We ran r2SCAN+rVV10 on an unsupported (111) nanosheet of 4 cation layers taken from the cubic P-43m polymorph of HfO2 (bare slab, symmetry preserved) (remark: not checked against measurements) and found that its energy of the parent bulk crystal relative to the bulk monoclinic (P21/c) phase is 152.1 meV per cation.

When a pair of neutral Cl and Ga atoms in vacuum (pair potential normalized to the Coulomb repulsion of the bare nuclei, lowest electronic state obtained) is calculated with scalar-relativistic r2SCAN (remark: not checked against measurements), the screening function at r = 0.5 Å is 0.0678, the screening function at r = 0.6 Å is 0.0444, the screening function at r = 0.7 Å is 0.0291, the screening function at r = 0.8 Å is 0.0200, the screening function at r = 0.9 Å is 0.0142 and the screening function at r = 1 Å is 0.0102.

When an O atom (bonded to C, and to 2 W of the surface) of intact adsorbed MeCHO on bare W(110) surface (θ = 0.88 nm⁻²) is calculated with RPBE ΔSCF on r2SCAN+rVV10 geometries (remark: its lab check passed, but had no case like this), the Fermi-referenced O 1s XPS binding energy calibrated to a single measured peak is 531.51 eV.

When gas-phase elimination of atomic chlorine from SiH2ClBr⁺ yielding SiH2Br⁺ is calculated with ωB97M-V//ωB97X-D3(BJ) (remark: not checked against measurements), the ΔE_diss(0 K) is 1.75 eV.

When the reaction [C6H5N]H* + Ru(EtCp)(dmpd) → [C6H5N]Ru(EtCp)* + Hdmpd (Ru(EtCp)(dmpd) = (2,4-dimethylpentadienyl)(ethylcyclopentadienyl)ruthenium) at a full inhibitor layer of aniline (bound by aniline → C6H6N* + ½ H2; 1.9 per nm²) on pristine Ru(0001) (1.57 nm² periodic slab model) is calculated with r2SCAN+rVV10, the partial charge of the reacting N atom at the transition state from Bader analysis is -1.11 e, the partial charge of the reacting H atom at the transition state from Bader analysis is 0.24 e, the partial charge of the reacting Ru atom at the transition state from Bader analysis is 0.86 e and the partial charge of the reacting C atom at the transition state from Bader analysis is -0.23 e.

We ran harmonic transition-state theory on rev-vdW-DF2 on the reaction SiF3CH3* → CH3* + SiF3* on Si-terminated CoSi2(111) (remark: this method missed its lab check on barriers) and found that its log10(k_f/s⁻¹) at 200 °C is -9.8, its log10(k_f/s⁻¹) at 300 °C is -6.1, its log10(k_f/s⁻¹) at 400 °C is -3.5, its log10 k_b (s⁻¹ per site, unit coverages) at 300 °C is -9.4 and its log10 of the reactive uptake coefficient per gas-surface collision at T = 300 °C is -19.5.

When the electron-impact fragmentation of MgH(OH) gas into the cation Mg(OH)⁺ and the atomic anion H⁻ is calculated with r2SCAN-D4//ωB97X-D3(BJ) (remark: not checked against measurements), the thermochemical onset at 0 K is 9.63 eV.

We ran transition-state theory on optB88-vdW//r2SCAN+rVV10 on the reaction Ru(EtCp)2 → C14H17Ru* + H* (by C-H scission; Ru(EtCp)2 = bis(ethylcyclopentadienyl)ruthenium) at a full inhibitor layer of methanethiol (bound by MeSH → CH3S* + ½ H2; 6.1 per nm²) on bare Cu(111) (1.48 nm² cell, gas at 10 Pa) (remark: not checked against measurements; an unconfirmed saddle; with estimated vibrations) and found that its Arrhenius activation energy E_a with the adsorbed state as initial state, T = 250 °C is 1.96 eV, its base-10 logarithm of the unimolecular rate constant from the adsorbed state in s⁻¹ at 250 °C is -5.0 and its base-10 logarithm of the reactive sticking coefficient, 250 °C is -15.0.

When ditantalum nitride (No. 164) is calculated with r2SCAN + spin-orbit coupling (remark: not checked against measurements), the ballistic conductance per unit area across the (0001) plane is 0.856 ×10¹⁵ S/m², the ballistic conductance per unit area across the (10-10) plane is 0.651 ×10¹⁵ S/m², the ballistic conductance per unit area across the (11-20) plane is 0.654 ×10¹⁵ S/m², the ballistic conductance per unit area across the (10-11) plane is 0.699 ×10¹⁵ S/m² and the ⟨G/A⟩ in the ballistic limit, averaged over all plane normals is 0.716 ×10¹⁵ S/m².

When a pair of neutral Sn and Hg atoms in vacuum (lowest-energy state found, zero impact parameter, as a function of c.m. collision energy) is calculated with scalar-relativistic LDA (remark: not checked against measurements), the apsis of the collision at 1000 eV is 0.766 Å and the apsis of the collision at 3000 eV is 0.564 Å.

We ran optB88-vdW//r2SCAN+rVV10 on the reaction BuPO3H2 → O2P(OH)Bu* + H* (by O-H scission; BuPO3H2 = butylphosphonic acid) on hydroxylated monoclinic ZrO2(-111), with 4.5 bridging OH per nm² (1.33 nm² cell) (remark: r2SCAN+rVV10 missed its lab check on barriers; a lower path may exist; includes a rearrangement of the surface) and found that its transition-state energy relative to the adsorbed state is 0.01 eV.

When an O atom (bonded to 2 In and 1 Ga at 1.81 to 2.17 Å) in amorphous In-Ga-Zn-O (In:Ga:Zn = 4:2:3) (non-defective cell, melt-quench realization 3) is calculated with r2SCAN with semicore states (remark: such values missed their lab check; a learned potential made the glass), the ¹⁷O C_Q is 4.98 MHz.

We ran hybrid DFT (HSE06) on a Si atom (bonded to 2 Si at 2.36 Å and 2 Ge at 2.39 Å; 8.9 Å into the Si0.5Ge0.5 from the interface) in a stack of SiO2 on unstrained Si0.5Ge0.5(001) (remark: one small model of the interface; the alloy is an ordered stand-in) and found that its IAO atomic charge of silicon in the electronic ground state is 0.04 e.

We ran HSE06-D3(BJ)//r2SCAN+rVV10 on GaCl3 adsorbed on amorphous Al2O3 with 7.2 OH per nm² (1.11 nm² cell) (remark: not checked against measurements; includes a surface proton's move; one patch of a glass that a learned potential made; the slab has a lower form) and found that its molecular adsorption energy, E(surface + molecule) − E(surface) − E(molecule) is -2.32 eV.

When loss of F⁻ from gaseous BF2I⁻ to give BFI is calculated with ωB97M-V//ωB97X-D3(BJ) (remark: not checked against measurements), the ΔE_diss(0 K) is 4.07 eV.

We ran B2GP-PLYP-D3(BJ)//ωB97X-D3(BJ) on the gas-phase dissociative ionization e⁻ + RuH(CO)2 → Ru(CO)2 + H⁺ + 2 e⁻ (remark: not checked against measurements) and found that its thermochemical onset at 0 K is 15.93 eV.

We ran r2SCAN+rVV10 on a free-standing (011) film of 8 cation layers cut from polar orthorhombic (Pca21) Hf0.5Zr0.5O2 (polar axis c, Hf and Zr in alternate planes, with 2 H2O taken up on each face per 37 Å² cell) (remark: not checked against measurements; it may have no barrier to the lower form; only metastable) and found that its cation layer 1 effective coordination number (layers numbered from the +P face) is 6.3, its cation layer 2 effective coordination number (layers numbered from the +P face) is 6.9, its cation layer 3 effective coordination number (layers numbered from the +P face) is 6.3, its cation layer 4 effective coordination number (layers numbered from the +P face) is 6.5, its cation layer 5 effective coordination number (layers numbered from the +P face) is 6.3 and its cation layer 6 effective coordination number (layers numbered from the +P face) is 6.7.

We ran r2SCAN+rVV10 on PCl3 adsorbed on p(2×2) asymmetric-dimer structure of clean Si0.5Ge0.5(100) (1.22 nm² periodic slab model) (remark: not checked against measurements; one random arrangement of the alloy) and found that its molecular adsorption energy, E(surface + molecule) − E(surface) − E(molecule) is -1.12 eV.

We ran r2SCAN + Boltzmann transport with a constant mean free path on AgCsCl3 (No. 139) (r2SCAN-relaxed structure) (remark: not checked against measurements; without dispersion, so weakly bound layers or chains may lie too far apart) and found that its orbital MR (B ⊥ I, Bλ = 100 T nm, three-axis average) is 1.5 %, its orbital MR (B ⊥ I, Bλ = 1000 T nm, three-axis average) is 54 %, its orbital contribution to the longitudinal magnetoresistance at Bλ = 100 T nm, averaged over x, y and z is 0.35 % and its orbital contribution to the longitudinal magnetoresistance at Bλ = 1000 T nm, averaged over x, y and z is 6.7 %.

When AlHI2 on the mixed aluminum/iridium-terminated IrAl (110) surface is calculated with detailed balance with unit sticking on rev-vdW-DF2 (remark: this method missed its lab check on binding energies; a bond is so stretched that an adsorbate may be little more than its pieces; some starts fell apart, so it may be short-lived), the log10(k_des/s⁻¹) at 200 °C is -17.0, the log10(k_des/s⁻¹) at 300 °C is -11.1 and the log10(k_des/s⁻¹) at 400 °C is -7.0.

We ran DFT (r2SCAN) on an O atom (bonded to 1 In and 3 Zn; 2.77 Å from the defect) at interstitial H (charge -1; as a hydroxyl; nearest metals Zn at 2.3 Å, Zn at 2.4 Å, In at 2.7 Å, Zn at 2.7 Å and Zn at 2.8 Å) in a-InZnO (In:Zn = 1:3) (remark: such values missed their lab check; a learned potential made the glass; it may ionize in a larger cell; metals trap two of the electrons, and in HSE06 such forms are almost never as stable as charge +1) and found that its ¹⁷O C_Q is 3.16 MHz and its electric field gradient asymmetry parameter is 0.28.

We ran r2SCAN on HSE06 geometries on the O_N-Va_N complex in aluminum nitride (charge -1, spin 1/2, about Cs symmetry, nucleus: Al with 4 N at 1.88 to 1.91 Å, 3.44 Å from the atom with the most spin, mean of 2 alike) (remark: the isotropic part lacks core polarization) and found that its a_iso(²⁷Al) is 16.0 MHz and its ²⁷Al anisotropic hyperfine constant b (A∥ = a + 2b) is 1.14 MHz.

We ran DD-PBE0 on HSE06 geometries on a vacancy of O in rutile TiO2 (P42/mnm) (charge +1, spin 1/2, about Cs symmetry, nucleus: Ti with 5 O at 1.75 to 1.98 Å, 2.84 Å from the atom with the most spin) (remark: hardly checked against measurements for such a metal; the defect's images may have set the spin's place; its structure isn't quite that of the measured centre; the orbital term is left out, and may be large) and found that its anisotropic HFCC b(⁴⁷Ti) in A∥ = A_iso + 2b is -1.01 MHz.

When the point defect Zn_Si in sinoite (disilicon dinitride oxide) (charge +1, spin 3/2, about C1 symmetry, nucleus: N with 2 Si at 1.74 to 1.75 Å and 1 Zn at 1.92 Å, 3.02 Å from the atom with the most spin) is calculated with DD-PBE0 on HSE06 geometries (remark: not fully relaxed), the a_iso(¹⁴N) is 9.22 MHz, the dipolar hyperfine coupling T of ¹⁴N (A∥ = A_iso + 2T) is 12.9 MHz, the ¹⁴N nuclear quadrupole coupling constant is 5.09 MHz and the spin-up minus spin-down electron count in the atom's Voronoi cell is 0.827 electrons.

We ran r2SCAN + T-matrix and Boltzmann transport on the point defect B_Ga in indium gallium zinc oxide (No. 160) (charge-neutral defect, ordered configuration, averaged over crystal directions) (remark: this method missed its lab check; the real, disordered material conducts heat much less well) and found that its n_defect for a 10% reduction in κ_L at 300 K is 4.9e+19 per cm³ and its n_defect for a 50% reduction in κ_L at 300 K is 9.6e+20 per cm³.

We ran CCSD(T)//PBE0-D3(BJ) on the gas-phase reaction cyclo[C(CH3)CH2CH2CH2CH] → cyclo[C(CH3)CH2CH2CHCH] + H (remark: not checked against measurements) and found that its 298 K enthalpy of reaction is 352.8 kJ mol⁻¹.

When [Zn(C3H2O4)(H2O)4](aq) + H2O ⇌ [Zn(C3H2O4)(OH)(H2O)4]⁻(aq) + H⁺(aq) (ligand, in any protonation state: malonate) is calculated with ωB97M-V/SMD//B3LYP-D4 with 12 explicit outer waters (remark: this method missed its lab check; the method's mean absolute error on like measurements is 1.6 log units), the −log₁₀ K_a (T = 25 °C) is 11.6 and the ΔG°_rxn(25 °C) is 66.4 kJ mol⁻¹.

We ran DFT (PBEsol) on H at the coincidence interface of Ir(111) with TiN(001) (one solute atom per 1.02 nm², matched at 16:11 surface cells, rotated by 4.3°, TiN strained by 3.6% and 0.3%) (remark: the same calculation in r2SCAN missed its lab check; an idealized interface, with no sites tried inside the TiN) and found that its Rice-Wang change in work of separation per solute atom, solute on the TiN fracture surface (negative if embrittling) is 0.38 eV.

We ran rev-vdW-DF2 on c-[CCCHCHCH] adsorbed on Al3Ti(110) with Al termination and found that its shortest C–Al bond length between adsorbate and surface is 2.05 Å, its shortest C–Ti bond length between adsorbate and surface is 2.41 Å, its max. C-C bond length (adsorbate) is 1.47 Å and its C–H bond distance in the adsorbate is 1.09 Å.

When the gas-phase reaction MoOF4 + SiF(OH)(OSiH3)2 → Mo(OSiF(OSiH3)2)(OH)F4 (second reactant: a molecular model of a silanol beside a fluoride; surface modeled: silica) is calculated with transition-state theory with Eckart tunneling on ωB97M-V//ωB97X-D3(BJ) (remark: not checked against measurements), the log10 of the per-collision reaction probability at 100 °C in the high-pressure limit is -19.2, the log10 of the per-collision reaction probability at 200 °C in the high-pressure limit is -16.8, the log10 of the per-collision reaction probability at 300 °C in the high-pressure limit is -15.2 and the log10 of the per-collision reaction probability at 400 °C in the high-pressure limit is -14.0.

When the [Co(C6H4N3)(H2O)5]2+ cation in aqueous media (octahedral, quintet, ligand bound by 1 ring N; ligand, in any protonation state: benzotriazole) is calculated with ωB97M-V/SMD//B3LYP-D4 with no outer waters (remark: a ligand is largely a radical, so the oxidation state is only formal), the q_IAO(Co) is 1.42 e, the intrinsic atomic orbital charge on the benzotriazole ligand is 0.16 e, the IAO group charge averaged over the water ligands is 0.08 e, the max q_IAO(H) is 0.436 e and the N_α − N_β on Co is 2.79.

We ran DFT (PBEsol) on the point defect Y_Ga in gallium nitride (charge-neutral) (remark: from a small supercell, whose images affect the defect strongly) and found that its on-site force constant of Y along the softest direction is 17.7 eV/Å², its middle eigenvalue of the on-site force-constant matrix of Y is 21.0 eV/Å² and its on-site force constant of Y along the stiffest direction is 21.0 eV/Å².